According to PET-OMAD-S (machine-learned potential), AlIn5N6 in #146 has an atomic volume of 15 Å³/atom. According to PBEsol, CsRb3C4N4 in #42 has an ω_max(Γ) of the simulation cell of 2092 cm⁻¹ and a formation energy referenced to the Pmmn phases of RbCN and CsCN of 1.795 meV/atom. At the r²SCAN level, Sc2Ag3 in #139 (at 2.5 GPa) (remark: without LO-TO splitting) shows a highest Γ-point phonon frequency of 235 cm⁻¹. According to r²SCAN, Rb2TlGaSe6 in #8 has an atomic volume of 31 Å³/atom. At the LAK level, Pb3ZnS2Te2 in #160 shows a theoretical band gap of 1.0 eV. At the r²SCAN level, Li2AgBiBr6 in #146 shows a static dielectric constant ε0 of 15. According to PBEsol, HfCu2Si2 in I4/mmm has an electron-phonon resistivity at 300 K of 25 uOhm cm. At the r²SCAN level, Ruddlesden-Popper Ba2SnO4 in #139 (+1% uniaxial strain along [110]) shows an average transverse strain of -0.236 %.